{"compound": "cubic MgGa5O8", "space_group": "F-43m", "method": "r2SCAN meta-GGA", "partial DOS of Ga 4s states at EF per eV and Ga atom": 0.095, "partial DOS of Ga 4p states at EF per eV and Ga atom": 0.040, "partial DOS of O 2p states at EF per eV and O atom": 0.041}
{"compound": "orthorhombic Ba2GaGeAs", "space_group": "Pmmn", "method": "r2SCAN+rVV10", "partial DOS of Ba 5d states at EF per eV and Ba atom": 0.046, "partial DOS of Ga 4s states at EF per eV and Ga atom": 0.00, "partial DOS of Ga 4p states at EF per eV and Ga atom": 0.064, "partial DOS of Ge 4s states at EF per eV and Ge atom": 0.001, "partial DOS of Ge 4p states at EF per eV and Ge atom": 0.048, "partial DOS of As 4s states at EF per eV and As atom": 0.00}
{"compound": "orthorhombic BaCaSn3", "space_group": "Cmcm", "method": "r2SCAN meta-GGA", "partial DOS of Ba 5d states at EF per eV and Ba atom": 0.28, "partial DOS of Ca 3d states at EF per eV and Ca atom": 0.23, "partial DOS of Sn 5s states at EF per eV and Sn atom": 0.043, "partial DOS of Sn 5p states at EF per eV and Sn atom": 0.29}
{"compound": "orthorhombic CaFe2AsN", "space_group": "Cmcm", "method": "r2SCAN meta-GGA", "partial DOS of Ca 3d states at EF per eV and Ca atom": 0.017, "partial DOS of Fe 3d states at EF per eV and Fe atom": 0.12, "partial DOS of As 4s states at EF per eV and As atom": 0.002, "partial DOS of As 4p states at EF per eV and As atom": 0.014, "partial DOS of N 2p states at EF per eV and N atom": 0.026}
{"compound": "orthorhombic LaCu2Al10", "space_group": "Fmmm", "method": "r2SCAN meta-GGA", "partial DOS of La 5d states at EF per eV and La atom": 0.63, "partial DOS of La 4f states at EF per eV and La atom": 0.19, "partial DOS of Cu 3d states at EF per eV and Cu atom": 0.097, "partial DOS of Al 3p states at EF per eV and Al atom": 0.27}
{"compound": "rhombohedral Sr2Rh3Cu", "space_group": "R-3m", "method": "r2SCAN meta-GGA", "partial DOS of Sr 4d states at EF per eV and Sr atom": 0.12, "partial DOS of Rh 4d states at EF per eV and Rh atom": 0.98, "partial DOS of Cu 3d states at EF per eV and Cu atom": 0.12}
{"compound": "monoclinic ScIrGa2", "space_group": "P21/m", "method": "r2SCAN meta-GGA", "partial DOS of Sc 3d states at EF per eV and Sc atom": 0.78, "partial DOS of Ir 5d states at EF per eV and Ir atom": 0.49, "partial DOS of Ga 4s states at EF per eV and Ga atom": 0.035, "partial DOS of Ga 4p states at EF per eV and Ga atom": 0.36}
{"compound": "tetragonal Nb2AuGa", "space_group": "P4/mmm", "method": "r2SCAN meta-GGA", "partial DOS of Nb 4d states at EF per eV and Nb atom": 0.89, "partial DOS of Au 5d states at EF per eV and Au atom": 0.19, "partial DOS of Ga 4s states at EF per eV and Ga atom": 0.006, "partial DOS of Ga 4p states at EF per eV and Ga atom": 0.21}
{"compound": "tetragonal Y4ScS4", "space_group": "I4/m", "method": "r2SCAN meta-GGA", "partial DOS of Y 4d states at EF per eV and Y atom": 0.82, "partial DOS of Sc 3d states at EF per eV and Sc atom": 1.53, "partial DOS of S 3p states at EF per eV and S atom": 0.076}
{"compound": "orthorhombic Y2Zn2In", "space_group": "Cmmm", "method": "r2SCAN meta-GGA", "partial DOS of Y 4d states at EF per eV and Y atom": 1.23, "partial DOS of Zn 3d states at EF per eV and Zn atom": 0.018, "partial DOS of In 5s states at EF per eV and In atom": 0.023, "partial DOS of In 5p states at EF per eV and In atom": 0.40}
{"compound": "monoclinic Sr2GaAl2", "space_group": "C2/m", "method": "r2SCAN meta-GGA", "partial DOS of Sr 4d states at EF per eV and Sr atom": 0.46, "partial DOS of Ga 4s states at EF per eV and Ga atom": 0.006, "partial DOS of Ga 4p states at EF per eV and Ga atom": 0.39, "partial DOS of Al 3p states at EF per eV and Al atom": 0.48}
{"compound": "Nb2RuAl3", "space_group": "P63/mmc", "method": "r2SCAN meta-GGA", "partial DOS of Nb 4d states at EF per eV and Nb atom": 1.06, "partial DOS of Ru 4d states at EF per eV and Ru atom": 0.93, "partial DOS of Al 3p states at EF per eV and Al atom": 0.19}